DFT results

r²SCAN predicts that melt-quenched amorphous Zr31.6La2.7O62.4N3.3 (remark: a learned potential made the glass) has a static dielectric constant of 23.5.

r²SCAN+rVV10 gives melt-quenched amorphous Si25.7Al11.5O50.8N11.9 (remark: a learned potential made the glass) a density of 2.575 g/cm³, a Young's modulus of 112 GPa, a mean coordination of the cations of 4.04, a mean bond length of 1.696 Å and a formation energy of -2.59 eV/atom.

r²SCAN+rVV10 predicts that melt-quenched amorphous C:H (5 at.% H, mass density 3.084 g cm⁻³) (remark: a learned potential made the glass) has a Young's modulus of 711 GPa, a mean coordination of 3.69, a mean bond length of 1.520 Å, a formation energy of 0.553 eV/atom and a pressure of 12 GPa.

r²SCAN+rVV10 gives melt-quenched amorphous Bi/Nb-doped TiO2 (13 cation % Bi and 5 cation % Nb) (remark: a learned potential made the glass) a density of 4.847 g/cm³, a Young's modulus of 109 GPa, a mean coordination of the cations of 5.78, a mean bond length of 2.006 Å and a formation energy of -3.06 eV/atom.

r²SCAN with HSE06's shift predicts that melt-quenched amorphous Zn-Ge-W-In-O (cation ratio Zn:Ge:W:In = 41:30:20:9) (remark: a learned potential made the glass) has a theoretical Tauc gap of 3.91 eV and a refractive index at 633 nm of 1.928.

r²SCAN predicts that melt-quenched amorphous (Zr0.6Ti0.4)O2 (remark: a learned potential made the glass) has a static dielectric constant of 24.8.

r²SCAN gives melt-quenched amorphous (Si0.85Ge0.15)O2 (remark: a learned potential made the glass) a static dielectric constant of 4.16.

r²SCAN predicts that melt-quenched amorphous Si-Ca-Al-Ge-O (cation ratio Si:Ca:Al:Ge = 57:18:13:12) (remark: a learned potential made the glass) has a static dielectric constant of 5.97.

r²SCAN+rVV10 gives melt-quenched amorphous germanium-arsenic-selenium (37 at.% Ge, 6 at.% As and 57 at.% Se) (remark: a learned potential made the glass) a density of 4.475 g/cm³, a Young's modulus of 21.8 GPa, a mean coordination of 2.80, a mean bond length of 2.413 Å and a formation energy of -0.154 eV/atom.

r²SCAN with HSE06's shift gives melt-quenched amorphous Si-B-Na-O (cation ratio Si:B:Na = 36:35:29) (remark: a learned potential made the glass) a theoretical Tauc gap of 6.58 eV and a refractive index at 633 nm of 1.444.

r²SCAN+rVV10 gives melt-quenched amorphous indium-tellurium-selenium (18 at.% In, 69 at.% Te and 13 at.% Se) (remark: a learned potential made the glass) a density of 5.741 g/cm³, a Young's modulus of 22.4 GPa, a mean coordination of 2.86, a mean bond length of 2.820 Å and a formation energy of -0.123 eV/atom.

a learned potential predicts that amorphous Si80La20 oxynitride with 16% N has a density of 3.302 g/cm³, a number density of 70.49 atoms/nm³ and a mean coordination of the cations of 4.55.